{"compound": "fcc Au", "system": "Zr_Au", "method": "r2SCAN", "remark": "the same calculation in PBEsol missed its lab check", "one third of the trace of the isotropic elastic dipole tensor, Tr(P)/3 (positive if the defect expands the lattice) [eV]": 3.5}
{"compound": "zinc-blende BAs", "system": "Tiᵢ, ground-state configuration along the migration path", "method": "HSE06", "remark": "not checked against measurements", "triply degenerate eigenvalue of the elastic dipole tensor (q = +1, E_F = E_v, > 0 for dilatation of the crystal) [eV]": 15.5}